Simulation summary

Y4RuZn3 (P4/mmm) by DFT (r2SCAN) => formation energy -0.39 eV atom⁻¹
Ti3O3N2 (Cm) by DFT (r2SCAN) => G 89.6 GPa, modulus of elasticity in tension 233 GPa, Poisson's ratio ν 0.30, density 3.98 g/cc, K 195 GPa, A^U 0.51